DFT results

DFT-HSE06 gives Pt on Si's site in 4H-SiC (P63mc) (4H polytype, charge -2, spin 1, on the hexagonal site of Si, about C3v symmetry, nucleus: Si with 4 C at 1.80 to 1.90 Å, 3.1 Å from the atom with the most spin, mean of 3 alike) (remark: the ground state is unsure; the isotropic part lacks core polarization) a principal ²⁹Si hyperfine value (smallest in size) of -10.8 MHz, a principal ²⁹Si hyperfine value (middle in size) of -10.9 MHz and a principal ²⁹Si hyperfine value (largest in size) of -12.9 MHz.